DFT results

| compound | space group | case | method | remark | surface energy [J m-2] |
|---|---|---|---|---|---|
| triclinic copper niobate | P-1 | (100) slab, slab thickness = 14.6 Å | r2SCAN+D3(BJ) | not the ground state; doubtful: it includes the strain energy of another functional's geometry | 1.0 |
| orthorhombic CoNb | Pnma | (001) slab, slab thickness = 5.0 Å | PET-OMat-S (machine-learned potential) | - | 2.1 |
| hexagonal InSc2Se | P63/mmc | (11-20) slab, slab thickness = 9.1 Å | BEEF-vdW | doubtful: it includes the strain energy of another functional's geometry | 1.0 |
| Rh4Ni5 | I4/mmm | (100) surface, 15.5 Å film | HSE06 hybrid DFT | doubtful: it includes the strain energy of another functional's geometry | 1.8 |
| Zr4N | Cmce | (110) surface, 5.6 Å film | r2SCAN+rVV10 | - | 2.4 |
| tetragonal GeTiV | P4/nmm | (100) slab, slab thickness = 10.6 Å | DFT-LDA | doubtful: it includes the strain energy of another functional's geometry | 2.8 |
| orthorhombic Pt2Si3Ta | Pmc21 | (010) slab, slab thickness = 9.3 Å | HSE06 hybrid DFT | doubtful: it includes the strain energy of another functional's geometry | 2.5 |
| orthorhombic AgAsS | Pnma | (001) slab, slab thickness = 8.9 Å | PET-OMat-S (machine-learned potential) | - | 0.7 |
| HfTiGe4 | C2/m | (110) surface, 5.9 Å film | optB88-vdW | doubtful: it includes the strain energy of another functional's geometry | 1.1 |
| tetragonal CrV5W2 | I4/mmm | (100) slab, slab thickness = 10.6 Å | HSE06 hybrid DFT | doubtful: it includes the strain energy of another functional's geometry | 3.1 |
| tetragonal ordered Hg0.5Zn0.5Te | I-42d | (110) slab, slab thickness = 8.9 Å | MS-B86bl | doubtful: it includes the strain energy of another functional's geometry | 0.1 |
| tetragonal GeLaRu | P4/nmm | (100) slab, slab thickness = 8.6 Å | HSE06 hybrid DFT | doubtful: it includes the strain energy of another functional's geometry | 1.2 |
| tetragonal ordered Mg0.25Zn0.75O | I4/mmm | (100) slab, slab thickness = 10.6 Å | r2SCAN meta-GGA | - | 0.9 |
| tetragonal ordered Sc0.75In0.25N | I4/mmm | (100) slab, slab thickness = 4.5 Å | LAK | doubtful: it includes the strain energy of another functional's geometry | 1.1 |
| tetragonal O3SZn4 | I-42m | (100) slab, slab thickness = 11.9 Å | r2SCAN meta-GGA | - | 1.7 |
| orthorhombic AlAu2Ca | Pnma | (100) slab, slab thickness = 3.7 Å | PET-OMat-S (machine-learned potential) | - | 0.9 |